Task: estimate the DFT (r2SCAN) result for Sr6Ge (No. 6).
Answer: mass density 3.03 g/cm³, E_coh 2.34 eV atom⁻¹ and density of states at the Fermi energy 0.91 per eV per atom

Q: What does r2SCAN+U+rVV10 give for CrSnSeO4 (No. 2)?
A: The mass density is 5.45 g/cm³ and the ΔE vs. competing phases is 57 meV per atom.

Task: estimate the DFT (r2SCAN) result for MgAlNbWN4 (No. 156).
Answer: mass density 7.79 g/cm³, ΔE vs. competing phases 94 meV per atom, E_coh 6.04 eV atom⁻¹ and density of states at the Fermi energy 0.03 per eV per atom

Task: estimate the r2SCAN+rVV10 result for Si3As2S3 (P-1).
Answer: mass density 2.91 g/cm³, ΔE vs. competing phases 49 meV per atom and E_coh 4.15 eV atom⁻¹